Within r2SCAN+rVV10, the Cr(110)/wz-GaN(0001)/Cr(110) heterostructure under short-circuit conditions (8 cation planes thick, bcc Cr strained to fit the film, single domain, at the interface that the polarization points away from) (remark: not checked against measurements; an interface reacted) is found to have an areal density of N(film)–Cr(electrode) contacts of 36.5 per nm², a minimum distance between N in the film and Cr in the electrode of 1.81 Å, a ⟨d⟩ of N(film)–Cr(electrode) contacts of 2.03 Å, an areal density of Ga(film)–Cr(electrode) contacts of 31.9 per nm², a minimum distance between Ga in the film and Cr in the electrode of 2.48 Å and a ⟨d⟩ of Ga(film)–Cr(electrode) contacts of 2.67 Å.